* Th [Fm-3m], non-spin-polarized: r2SCAN meta-GGA enthalpy of formation 0.0 eV/atom
* CoSb2-type IrN2, Ni interstitial: r2SCAN meta-GGA (remark: may include the filling of a band) Ni binding energy (one added atom) -5.94 eV
* Ta2W4Mo [R-3m], (11-20) surface: r2SCAN meta-GGA surface formation energy 3.3 J m-2
* In4As3P [Pmm2]: r2SCAN+rVV10 bulk modulus 63 GPa